| Compound | System | Theory | Remark | Result |
|---|---|---|---|---|
| scission of surface-bound CCHCCHC into surface-bound CCHC and CHC on Ru(0001) predosed with O to 9.8 atoms/nm² | surface cell area 1.02 nm² | rev-vdW-DF2 | this method missed its lab check on clean surfaces' barriers; the layer rearranges into a higher form than its reference, and a lower one may exist; no saddle was found on the path | maximum energy along the proposed reaction path, relative to the adsorbed reactant 1.74 eV; E_max(proposed path) − E(separately adsorbed products) 1.12 eV; ΔE_max of the proposed path (covered − clean surface, gas-phase reference) 2.51 eV |
| decomposition of adsorbed Mo(NH)(PF3) to adsorbed Mo(NH) and PF3 over the Mo/N-terminated (001) surface of β-Mo2N | - | rev-vdW-DF2 | this method missed its lab check; an earlier saddle may be higher; no saddle was found on the path; further bonds break past the saddle | maximum energy along the proposed reaction path, relative to the adsorbed reactant 0.63 eV |
| reaction Rh(Me-amd)(CO)2* → Rh(CO)2* + Me-amd* on Si-terminated MnP-type RhSi(011) (axes b < a < c) | Me-amd: N,N'-dimethylacetamidinate | RPBE//rev-vdW-DF2 | no saddle, as the path falls straight to the products | maximum energy along the proposed reaction path, relative to the adsorbed reactant 0.10 eV; E_max of the proposed path vs. gas-phase reactant -1.53 eV |
| reaction Co(Me-amd)2* → Co(Me-amd)* + Me-amd* on Si-terminated CoSi2(111) | Me-amd: N,N'-dimethylacetamidinate | optB88-vdW//rev-vdW-DF2 | the same calculation in rev-vdW-DF2 missed its lab check; no saddle, as the path falls straight to the products | maximum energy along the proposed reaction path, relative to the adsorbed reactant 0.10 eV; E_max of the proposed path vs. gas-phase reactant -3.98 eV |
| dissociation of adsorbed Al(C2H5)2Br into adsorbed Al(C2H5)Br and C2H5 on the Al-terminated Al3Ta(110) surface | - | r²SCAN+rVV10//rev-vdW-DF2 | the same calculation in rev-vdW-DF2 missed its lab check; no saddle was found on the path; the top lies below the separated reactants or products | maximum energy along the proposed reaction path, relative to the adsorbed reactant 0.09 eV; E_max of the proposed path vs. gas-phase reactant -1.80 eV |
| SiFI2_ad → SiFI_ad + I_ad on TiSi2(021) (C49 phase, Si termination, axes b > c > a) | - | r²SCAN+rVV10//rev-vdW-DF2 | the same calculation in rev-vdW-DF2 missed its lab check; no saddle, as the path falls straight to the products | maximum energy along the proposed reaction path, relative to the adsorbed reactant 0.20 eV |
| reaction Mo(CH2CHCH2)Cp(CO)2* → Mo(CH2CHCH)Cp(CO)2* + H* on Mo(110) precovered with 1.7 (Cp) per nm² | surface cell area 1.75 nm² | optB88-vdW//rev-vdW-DF2 | the same calculation in rev-vdW-DF2 missed its lab check on clean surfaces' barriers; an adsorbed state may be short-lived; no saddle, as the path falls straight to the products | maximum energy along the proposed reaction path, relative to the adsorbed reactant 0.19 eV |
| Co(PF3)3* → Co(PF3)2* + PF3* on Co/Si-terminated CoSi(100) | - | r²SCAN+rVV10//rev-vdW-DF2 | the same calculation in rev-vdW-DF2 missed its lab check; no saddle, as the path falls straight to the products; the slab's lower magnetic state isn't used | maximum energy along the proposed reaction path, relative to the adsorbed reactant 0.28 eV |
| surface reaction Al(CH3CH(CH2)CH3)(acac)(ads) → Al(CH3CH(CH2)CH3)(ads) + acac(ads) on RhAl(110) with Al/Rh termination | acac: acetylacetonate | r²SCAN+rVV10//rev-vdW-DF2 | the same calculation in rev-vdW-DF2 missed its lab check; no saddle was found on the path | maximum energy along the proposed reaction path, relative to the adsorbed reactant 1.36 eV |
| elementary step MoI4* + * → MoI3* + I* on tetragonal MoSi2(112) with Si termination | - | RPBE//rev-vdW-DF2 | it probably has a faster way to split; no saddle, as the path falls straight to the products; further bonds break past the saddle | maximum energy along the proposed reaction path, relative to the adsorbed reactant 0.06 eV; E_max of the proposed path vs. gas-phase reactant -1.60 eV |
| dissociation of adsorbed Co(PF3) into Co* and PF3* on Co(0001) | - | rev-vdW-DF2 | this method missed its lab check; a bond is so stretched that an adsorbate may be little more than its pieces; a ligand is bound by another atom than usual; no saddle, as the path falls straight to the products; the top lies below the separated reactants or products | maximum energy along the proposed reaction path, relative to the adsorbed reactant -0.04 eV |
| reaction Al(C2H5)2(Cp)* → Al(C2H5)(Cp)* + C2H5* on Al-terminated γ-TiAl(110) | - | RPBE//rev-vdW-DF2 | no saddle was found on the path; the reactant is unbound in this method, so this means little | maximum energy along the proposed reaction path, relative to the adsorbed reactant 0.00 eV |